- amorphous mixed oxide of indium, gallium and zinc in the atomic proportions 2:1:1, O atom (neighbours Ga at 1.83 Å (which has 4 O), In at 2.10 Å (6 O), In at 2.21 Å (6 O)), pristine, quenched model 5, 1 eV broadening, energies calibrated against the measured ZnO peak: r2SCAN with a full core hole (remark: not checked against measurements; a learned potential made the glass) O K-edge absorption intensity at the top of peak 1 of 3 (as a cross section) 1.28 Mb, σ_abs at O K-edge peak 2 of 3 0.67 Mb, O K-edge absorption cross section at the 3rd of 3 peaks 0.51 Mb